compound	space group	functional	near-Fermi-level density of states (DOS, window half-width ≈ 0.2 eV) [states/eV per atom]
C2 Ta3	#167	HSE06	0.384